DFT results

Al on Ga's site with added F near the interface of amorphous SiO2 on amorphous InGaZnO4 (model 2), 4.1 Å into the amorphous InGaZnO4 from interface 1; HSE06 hybrid DFT (remark: one site in one model; includes a wider rearrangement of the stack; not checked against measurements); fluorine binding energy with respect to interstitial F 7.0 Å into amorphous InGaZnO4 (positive = bound), Fermi level at the valence-band maximum of amorphous InGaZnO4: 2.48 eV